[HSE06] ordered Mg0.25Cd0.75S0.5Se0.5 (R3m, No. 160), +2% biaxial strain in the (0001) plane, other dimensions held: computed smallest direct gap = 1.278 eV, elastic strain energy = 8.567 meV/atom, avg. in-plane stress (+ = tension) = 3.131 GPa
[HSE06] CdSr2O2ClBr (I4mm, No. 107), on the lattice of Sr2ZnO2ClBr: computed smallest direct gap = 3.100 eV
[DD-RSH-CAM] strontium zirconate (SrZrO3) (R-3, No. 148): computed smallest direct gap = 7.870 eV
[r2SCAN] InSc3Sr2O8 (Cm, No. 8), +1.5% biaxial strain in the (100) plane: computed smallest direct gap = 3.584 eV
[DD-r2SCANH] InCdTlCl6 (P312, No. 149): computed smallest direct gap = 6.196 eV
[r2SCAN] zirconium disulfide (ZrS2) (P21/m, No. 11): computed smallest direct gap = 1.606 eV
[SOGGA11-X] InBa2O3Br (P4/nmm, No. 129): computed smallest direct gap = 5.707 eV
[HSE06] magnesium hexafluorogermanate (MgGeF6) (Fm-3m, No. 225), on the lattice of MgTiF6: computed smallest direct gap = 7.907 eV